crystal; system; theory; near-Fermi-level density of states (DOS, window half-width ≈ 0.2 eV) [states/eV per atom]; ⟨v_F⟩ [10⁵ m/s]; direction-averaged ω_p [eV]; unscreened plasma energy in the basal plane [eV]; Drude plasma frequency for light polarized along c [eV]; direction-averaged resistivity scaling figure of merit (ρ_0λ) [10⁻¹⁶ Ω m²]
tetragonal zirconium(II) hydride; at 16 GPa; LDA; 0.152; 5.354; 4.120; 4.037; 4.282; 18.48